Task: estimate the ωB97M-V//ωB97X-D3(BJ) result for the loss of Cl⁻ from WCl4(OH) on gas-phase electron attachment to leave neutral WCl3(OH) (remark: not checked against measurements).
Answer: thermochemical reaction threshold ΔE(0 K) -0.50 eV

Task: estimate the B2GP-PLYP-D3(BJ)//ωB97X-D3(BJ) result for gaseous RhMe2⁻ (singlet, anion of: dimethylrhodium).
Answer: singlet–triplet electronic energy gap (E_T − E_S) 0.62 eV

Q: What does ωB97M-V//ωB97X-D3(BJ) give for the gas-phase dissociation MgCl(NHtBu)⁺ → MgCl⁺ + NHtBu (remark: not checked against measurements)?
A: The energy of dissociation at 0 K is 3.13 eV.

Q: What does HSE06 give for diffusion of the Al interstitial or interstitialcy in bulk diamond-cubic Si (charge state +1) (remark: not checked against measurements; no finite-size charge correction; not relaxed in its magnetic state)?
A: The E_m is 1.22 eV.

Task: estimate the ωB97M-V//PBE0-D3(BJ) result for gaseous TaI5 (10 Pa partial pressure, N2 buffer gas at 100 Pa) (remark: not checked against measurements).
Answer: log10 of the fraction of formula units in monomeric form at equilibrium at 100 °C 0.0, log10 of the fraction of formula units in monomeric form at equilibrium at 200 °C 0.0, log10 of the fraction of formula units in monomeric form at equilibrium at 300 °C 0.0 and log10 of the fraction of formula units in monomeric form at equilibrium at 400 °C 0.0

Q: What does LAK on r2SCAN geometries give for Si (Fd-3m) doped with 0.463 at.% substitutional C (2.3×10²⁰ cm⁻³) (periodic charge-neutral doping, pristine r2SCAN lattice constants, SOC not included) (remark: not checked against measurements)?
A: The E_V(doped) − E_V(undoped) with the host cores aligned is 0.000 eV, the band-unfolding weight of the VBM state is 99 %, the C character of the VBM is 0.4 %, the doping-induced conduction band edge shift (aligned at the host cores) is 0.003 eV, the Bloch character retained by the conduction band edge is 99 % and the atom-projected weight of C at the conduction band edge E_C is 0.4 %.

Task: estimate the r2SCAN ΔSCF on r2SCAN+rVV10 geometries result for an F atom (bonded to C) of intact adsorbed CF on clean Cu(111) surface (1.14 nm⁻² coverage) (remark: its lab check passed, but had no case like this).
Answer: F 1s core-level binding energy (CLBE, Fermi-level reference, aligned to one measured peak) 685.89 eV

Q: What does optB88-vdW//r2SCAN+rVV10 give for the reaction O-H* + HfCpCl3 → O-HfCl3* + CpH (HfCpCl3 = trichloro(cyclopentadienyl)hafnium) on β-Si3N4(0001) with 6.0 OH and 6.0 NH per nm² (1.50 nm² cell) (remark: r2SCAN+rVV10 missed its lab check on barriers; the slab has a lower form)?
A: The transition-state level, with the zero of energy at the separated reactants is 0.41 eV.

Task: estimate the B2GP-PLYP-D3(BJ)//ωB97X-D3(BJ) result for the gas-phase dissociative electron attachment e⁻ + HfH(NMe2) → HfH + NMe2⁻ (remark: not checked against measurements; the spin-orbit correction may lower a closed shell slightly too much).
Answer: thermochemical reaction threshold ΔE(0 K) 3.76 eV

Q: What does transition-state theory on rev-vdW-DF2//r2SCAN+rVV10 give for the reaction MoCl5 → MoCl4* + Cl* at a full inhibitor layer of 1,3-diisopropylimidazol-2-ylidene (bound by IiPr → IiPr*; 0.9 per nm²) on a-Al2O3 with a surface OH coverage of 7.2 per nm² (1.11 nm² surface unit cell, gas-phase pressure of 10 Pa) (remark: not checked against measurements; a product has no bond to the surface, and might desorb; a surface atom is drawn up, over an unknown barrier; from a constrained structure, not a true saddle; one patch of a glass that a learned potential made; the product can fall back, so it assumes a further step that takes 1 s; the slab has a lower form; with estimated vibrations)?
A: The log10(net TOF / s⁻¹) at 250 °C, without competing reactions is 2.2, the log10(net TOF / s⁻¹) at 400 °C, without competing reactions is 0.4 and the log10(net TOF / s⁻¹) at 550 °C, without competing reactions is -2.1.

Q: What does r2SCAN+rVV10 give for tetragonal P42/nmc ZrO2 with La and V substituting 6.25% and 6.25% of the cations, respectively (zero stress, one Zr28La2V2O64 special quasirandom structure (SQS))?
A: The average Bader charge of La is 2.16 e, the average Bader charge of Zr is 2.69 e, the average Bader charge of V is 2.31 e and the average Bader charge of O is -1.32 e.

Q: What does HSE06 give for a C dangling bond (backed by three Si, a C adatom over a second-layer C) with added H near the interface of SiO2 on the polar faces of 4H-SiC (model 2) (0.4 Å into the amorphous SiO2 from interface 1, the Si face (0001) of 4H-SiC against SiO2) (remark: one site in one model; a lower structure may be missing; the defect moves or rebonds away from this site; this method missed its lab check)?
A: The binding energy (positive if bound) relative to interstitial H 7.2 Å into the 4H-SiC (Fermi level at the VBM of 4H-SiC) is 1.87 eV.